First-principles data

reaction Ru(C6H6)(chd)* → Ru(cyclo[CCHCHCHCHCH])(chd)* + H* on Ru/Si-terminated CsCl-type RuSi(110), chd: 1,3-cyclohexadiene by harmonic transition-state theory on r2SCAN+rVV10//rev-vdW-DF2 (remark: the same calculation in rev-vdW-DF2 missed its lab check on barriers; the barrier may be too low, as DFT didn't follow the whole path) => log10 of the forward rate coefficient in s⁻¹ at 200 °C 8.0, log10 of the forward rate coefficient in s⁻¹ at 300 °C 8.7, log10 of the forward rate coefficient in s⁻¹ at 400 °C 9.3, log10 of the reverse rate coefficient in s⁻¹ per surface site at 300 °C, for unit coverages of the reacting species -4.1, log10 of the fraction of gas-phase collisions with the surface that lead to reaction at 300 °C -0.6